intermetallic Co2NiPtCu6 (Pm, No. 6); DFT-PBEsol; ΔE_mix vs. R3m CoNiCu3 and R3m CoPtCu3: -20.83 meV per atom; Poisson's ratio (Voigt–Reuss–Hill average): 0.327; aggregate compressional wave velocity VP: 5.260 km s⁻¹; polycrystalline shear wave velocity: 2.670 km s⁻¹; Debye temperature derived from elastic moduli: 394.7 K